When the vapor-phase oxidative addition (OA) step RhCl(CO) + Cl₂ → RhCl₃(CO) is calculated with r2SCAN-D4//ωB97X-D3(BJ) (remark: the same calculation in ωB97M-V missed its lab check on transition metals' reaction enthalpies), the heat of reaction ΔH at 298 K is -252.2 kJ/mol.